DFT results

* V substituting for Zr in amorphous Zr₄₁Si₁₁N₄₈, average over sites: PBEsol on r²SCAN geometries (remark: not checked against measurements; a learned potential made the glass; sites were chosen for an easy hop of the host's atom) defect-pair binding energy with a neighbouring V_Zr (positive: attractive, negative: repulsive) 0.02 eV, Em (hop into adjacent Zr vacancy) 1.69 eV, activation energy of the vacancy hop relative to that of Zr itself (difference in barriers minus vacancy binding) -0.37 eV